DFT results

a-InGaZnO4 model prepared by cooling at 3 K/ps, In atom (bonded to 6 O at 2.05 to 2.56 Å), quenched sample no. 2, free of defects
functional: r²SCAN
remark: such values missed their lab check, which had only other elements; a learned potential made the glass
¹¹⁵In nuclear quadrupole coupling constant (C_Q): 316 MHz
quadrupole asymmetry parameter η: 0.28

am-In2O3, In atom (bonded to 5 O; 2.76 Å from the defect) at interstitial H (charge -1; as H on metal; nearest metals In at 1.8 Å, In at 1.9 Å, In at 2.8 Å, In at 2.9 Å and In at 3.5 Å)
functional: HSE06 on r²SCAN geometries
remark: such values missed their lab check, which had only other elements; a learned potential made the glass; usually not the lowest form at this charge
¹¹⁵In nuclear quadrupole coupling constant (C_Q): -298 MHz

amorphous ternary oxide containing indium and gallium in a mole ratio of 3 to 1, In atom (bonded to 6 O; 3.82 Å from the defect) at an O vacancy (charge +2; the missing O was bonded to 1 In and 2 Ga; nearest metals Ga at 2.0 Å, Ga at 2.1 Å, In at 2.2 Å, Ga at 3.2 Å and In at 3.2 Å)
functional: LAK on r²SCAN geometries
remark: such values missed their lab check, which had only other elements; a learned potential made the glass
¹¹⁵In nuclear quadrupole coupling constant (C_Q): 222 MHz